First-principles data

zinc-blende indium phosphide, Mg at the In position paired with a P monovacancy, defect charge of 0 | r²SCAN (remark: such values missed their lab check, which had only other elements; one k-point can split like atoms by about 0.3 eV) | initial-state shift in P 2p core-electron binding energy (ΔCEBE) from its perfect-crystal value, for a single atom 4.4 Å from the defect center: 0.21 eV | average change in indium 3d binding energy from its perfect-crystal value for 3 atoms 5.1 Å from the defect center (initial-state approximation): -0.06 eV | average change in phosphorus 2p binding energy from its perfect-crystal value for 2 atoms 5.3 Å from the defect center (initial-state approximation): -0.02 eV | initial-state shift in P 2p core-electron binding energy (ΔCEBE) from its perfect-crystal value, for a single atom 5.4 Å from the defect center: 0.22 eV